r²SCAN+rVV10 run on bare Ru(0001), inhibitor layer of 3-hexyne (bound by hexyne → C6H9* + ½ H2), 1.57 nm² cell, 0.6 molecules per nm² finished: work function = 4.58 eV
rev-vdW-DF2 run on P adlayer on the Rh(111) surface, simulation cell of 1.01 nm² in the surface plane finished: work function (1.0 per nm²) = 5.41 eV, mean Bader charge per adsorbate (1.0 per nm²) = 0.16 e, work function (4.0 per nm²) = 5.36 eV, mean Bader charge per adsorbate (4.0 per nm²) = 0.17 e, work function (6.0 per nm²) = 5.28 eV, mean Bader charge per adsorbate (6.0 per nm²) = 0.18 e
PBEsol on rescaled r²SCAN geometries run on rhodium silicide (RhSi) (space group P2₁3, No. 198), free-standing [110] nanowire (d = 1.16 nm), 54 atoms/cell, cell formula Rh₂₇Si₂₇ (remark: this method missed its lab check on elements' work functions) finished: work function = 4.78 eV
rev-vdW-DF2 run on N adlayer on the Ir(211) surface, simulation cell of 1.09 nm² in the surface plane finished: work function (7.3 per nm²) = 6.09 eV, mean Bader charge per adsorbate (7.3 per nm²) = -0.69 e, work function (9.1 per nm²) = 6.01 eV, mean Bader charge per adsorbate (9.1 per nm²) = -0.71 e
RPBE on rescaled r²SCAN geometries run on RuAl (space group Pm-3m), free-standing 2.95 nm thick (110) film, 14 atomic layers, with 7.9 H atoms/nm² adsorbed in an ordered layer on the top face (remark: this method missed its lab check on elements' work functions) finished: work function (mean of the top and bottom faces) = 4.69 eV
RPBE//r²SCAN+rVV10 run on Cu(110) surface carrying 2.8 adsorbed hydrogen atoms per nm², with no termination before adsorption, lateral cell area of 0.72 nm² (remark: r2SCAN+rVV10 missed its lab check on level shifts) finished: work function = 4.28 eV, change in work function from the unmodified surface = -0.02 eV
rev-vdW-DF2//r²SCAN+rVV10 run on Al(110) surface carrying 17.8 adsorbed fluorine atoms per nm², with no termination before adsorption, lateral cell area of 0.90 nm² (remark: a rebuilt layer, which a real surface needn't reach; r2SCAN+rVV10 missed its lab check on level shifts) finished: work function = 4.05 eV, change in work function from the unmodified surface = -0.21 eV
rev-vdW-DF2 run on layer of adsorbed SiCl on silicon-terminated TiSi₂ (111) with the C54 structure (Strukturbericht), simulation cell of 1.36 nm² in the surface plane (remark: the surface itself rearranges) finished: work function (10.3 per nm²) = 5.51 eV, mean Bader charge per adsorbate (10.3 per nm²) = -0.13 e
RPBE on rescaled PBEsol geometries run on CoAl intermetallic (space group Pm-3m, No. 221), free-standing [111] nanowire (d = 0.42 nm), 6 atoms/cell, cell formula Al₃Co₃ (remark: this method missed its lab check on elements' work functions) finished: work function = 4.14 eV
rev-vdW-DF2 run on an adlayer of CH3CH(CH2)CH3 on Al-terminated Al3Ti(110), 1.4 nm² cell (remark: lies above a mixture of thinner and denser layers in rev-vdW-DF2) finished: work function (1.4 per nm²) = 4.31 eV, mean Bader charge per adsorbate (1.4 per nm²) = -0.70 e, work function (2.1 per nm²) = 4.27 eV, mean Bader charge per adsorbate (2.1 per nm²) = -0.70 e
rev-vdW-DF2 run on an adlayer of SiH on Si-terminated PtSi(011) (axes b < a < c), 1.58 nm² cell (remark: the surface itself rearranges; a forced packing, past saturation) finished: work function (12.7 per nm²) = 4.41 eV, mean Bader charge per adsorbate (12.7 per nm²) = 0.15 e
RPBE on rescaled r²SCAN geometries run on Al₃Sc intermetallic (space group Pm-3m, No. 221), unsupported 1.18-nm-thick nanosheet with (111) faces, made, 5 monolayers (remark: this method missed its lab check on elements' work functions) finished: work function = 4.14 eV
PBEsol on rescaled r²SCAN geometries run on nickel silicide (NiSi) (space group Pnma, No. 62), unsupported 2.34-nm-thick nanosheet with (010) faces, made, 14 monolayers (remark: this method missed its lab check on elements' work functions) finished: work function = 4.86 eV
rev-vdW-DF2 run on SiH₃ adlayer on the Sc/Si-terminated ScSi(010) surface (c < a < b), simulation cell of 1.16 nm² in the surface plane finished: work function (0.9 per nm²) = 3.61 eV, mean Bader charge per adsorbate (0.9 per nm²) = -0.69 e, work function (1.7 per nm²) = 3.90 eV, mean Bader charge per adsorbate (1.7 per nm²) = -0.88 e, work function (2.6 per nm²) = 4.35 eV, mean Bader charge per adsorbate (2.6 per nm²) = -0.75 e
r²SCAN+rVV10 run on coherently strained Cu on Au(110), 1 monolayer (remark: a form with a torn or sheared substrate is lower) finished: work function = 4.58 eV, shortest distance from the first layer to substrate Au = 2.52 Å, Bader charge per atom of the first layer = 0.31 e, magnitude of the top layer's Hirshfeld spin moment per atom = 0.00 μB, top layer's d-band centre relative to the Fermi level = -2.11 eV
r²SCAN+rVV10 run on one Au atom on free-standing pristine graphene, at 6% biaxial tension, where it lands, in a periodic sheet of 72 atoms finished: work function (on the atom's side) = 4.89 eV